Calculated properties

Q: What does PBEsol+DMFT give for Ti3SiO in Pm-3m?
A: The largest persistent d-electron local moment in the paramagnet is 0.359 μB, the maximum equal-time d-shell moment is 1.637 μB and the quasiparticle mass enhancement 1/Z is 1.381.

Task: estimate the r2SCAN result for Gd$_3$In$_3$Si in Imm2.
Answer: mean atomic volume 26.2 Å^3/atom

Task: estimate the rev-vdW-DF2 result for ZrS3 in Cmcm (at 1.5 GPa).
Answer: mean atomic volume 20.4 Å^3/atom

Task: estimate the PBEsol result for PtGe$_3$SSe$_3$ in Cm.
Answer: mass per unit volume 6.410 g/cc, average nearest-neighbor distance ⟨d$_{NN}$⟩ 2.520 Å, cell length a 14.23 Å, b 3.701 Å, c 6.841 Å and lattice parameter β (conventional cell) 101.3 deg

Q: What does r²SCAN+D3(BJ) give for CaAs in Fm-3m?
A: The calculated band gap is 0.00 eV.

Task: estimate the HSE06 result for LuNiC$_2$ in P4/nmm.
Answer: formation energy per atom -0.28 eV atom⁻¹

Task: estimate the OFR2 result for TiNi3 in R-3m (remark: doubtful: it includes the strain energy of another functional's geometry).
Answer: energy per atom referenced to the I4/mmm structure -59.71 meV/atom

Q: What does r2SCAN give for Ba$_8$Sn$_3$GeP$_8$ in P1?
A: The m$_e$* is 0.58 m₀.

Task: estimate the MGGAC result for Pr2O2S in P-3m1.
Answer: net spin moment 0.80 Bohr magnetons per atom

Task: estimate the HSE06 result for Hf$_2$MnPt$_9$ in P4/mmm (NM calculation) (remark: doubtful: it includes the strain energy of another functional's geometry).
Answer: E − E$_{FM}$ (FM-initialized reference) 4292 meV per Mn atom

Q: What does PBEsol give for TiNb$_3$CN$_3$ in P3m1 ((0001)-plane biaxial strain: +0.8%)?
A: The calculated band gap is 0.00 eV.

Task: estimate the rev-vdW-DF2 result for MoClI$_3$ in P6$_3$mc (same cell size and shape as HfClI$_3$).
Answer: net spin moment 0.40 Bohr magnetons per atom

Task: estimate the TM result for Ti3AlC2 in P63/mmc (-2% biaxial strain in the (11-20) plane).
Answer: N(E) within ~0.4 eV of E$_F$ 0.306 states/eV per atom, energy relative to the unstrained structure 13.32 meV/atom and average in-plane stress (tensile positive) -8.344 GPa

Q: What does LAK give for SrHfSb in I4/mmm?
A: The N(E) within ~0.2 eV of E$_F$ is 0.721 states/eV per atom.

Task: estimate the PBEsol result for PdNi$_3$Ge$_2$ in P4mm.
Answer: N(E) within ~0.2 eV of E$_F$ 0.210 states/eV per atom

Q: What does LDA give for BaScSiF in P4/nmm (remark: doubtful)?
A: The harmonic average of the effective mass of holes over crystal directions is 0.922 m₀.